Computed values

Compound & Space group & System & Functional & Remark & Result \\
\hline
AgTmS$_{2}$ & #166 & constrained to the KTmS$_{2}$ lattice & DFT-r2SCAN & - & calculated band gap 0.0 eV \\
LaTiCu$_{2}$Ni$_{2}$ & #164 & - & PET-OMat-S (machine-learned potential) & - & incompressibility 94 GPa \\
AlB4Sb3As2 & R3m & - & PET-OMat-S (machine-learned potential) & - & V/N 18 Å³/atom \\
Hf$_{2}$Ga$_{3}$Si & #70 & - & SevenNet-0 (machine-learned potential) & - & V/N 17 Å³/atom \\
HfPdAu & #107 & - & r2SCAN+rVV10 & - & heat of formation -0.8 eV atom⁻¹ \\
C$_{2}$H$_{6}$IAs & #61 & - & DD-PBE0+SOC & - & calculated E$_{g}$^dir 5.016 eV \\
FeCu2 & Fmmm & - & PBEsol+DMFT & not the ground state & largest paramagnetic-state d-shell local moment at long times 2.041 Bohr magnetons; largest instantaneous d-electron local moment 2.450 Bohr magnetons \\
VSiC2 & P3m1 & -1% uniaxial strain along [11-20] & r2SCAN+D3(BJ)-ATM & - & density of states N(E) averaged over approximately E$_{F}$ ± 0.4 eV 0.349 states/eV per atom \\
Re3Ir & Pm-3m & - & DFT-r2SCAN & doubtful & density of states N(E) averaged over approximately E$_{F}$ ± 0.2 eV 0.696 states/eV per atom; elastic stiffness c12 305.2 GPa \\
Ta2Co9Ni & P4/mmm & - & DFT-r2SCAN & - & lowest optical phonon frequency at Γ (imaginary shown as negative) 99.27 cm-1 \\
Rh4PtSi2 & R-3m & - & DFT-PBEsol & without LO-TO splitting & highest Γ-point phonon frequency 332 cm-1 \\
Sr$_{2}$AuSn & #38 & constrained to the Sr$_{2}$AuAl lattice & DFT-r2SCAN & - & average nearest-neighbor distance ⟨d$_{NN}$⟩ 2.983 Å; mean distance between the tin site and the 2 closest atoms 2.734 Å \\